DFT results

AgMgInS3 (space group Cm) by HISS+SOC => calculated smallest direct gap 2.346 eV